First-principles data

[r2SCAN+rVV10] bare W(110), reaction Ru(tmm)(CO)3 → C7H5O3Ru* + H* (by C-H scission; Ru(tmm)(CO)3 = tricarbonyl(trimethylenemethane)ruthenium) at a full inhibitor layer of butanethiol (bound by BuSH → C4H9* + S* + ½ H2; 2.7 per nm²), 1.48 nm² cell (remark: not checked against measurements; an unconfirmed saddle; the inhibitors move aside, over an unknown barrier): ΔE_TS (vs. separated reactants) = 0.58 eV, activation energy from the adsorbed state = 1.18 eV, E_TS(inhibited) − E_TS(uninhibited), each at its best site = 6.36 eV
[ωB97M-V//r2SCAN+rVV10] amorphous SiO2 surface with an OH density of 4.1 nm⁻², reaction [C4H9O3P]H* + RuCp2 → [C4H9O3P]Ru(C5H5)* + CpH (RuCp2 = bis(cyclopentadienyl)ruthenium) at a full inhibitor layer of butylphosphonic acid (bound by BuPO3H2 + OH* → PC4H10O3* + H2O; 3.4 per nm²), 1.45 nm² of surface per supercell (remark: not checked against measurements; one patch of a glass that a learned potential made; the slab has a lower form): ΔE_TS (vs. separated reactants) = 1.81 eV, activation energy from the adsorbed state = 2.73 eV, ΔE, separated reactants → adsorbed products = 0.52 eV, overall energy change of reaction from isolated reactants to isolated products = 1.54 eV